Task: estimate the MS-B86bl result for Mo substituting for Fe in Zr5Fe2Pd (I4/mcm) (1 in 8).
Answer: density of states within about 0.4 eV of the Fermi energy 0.930 states/eV per atom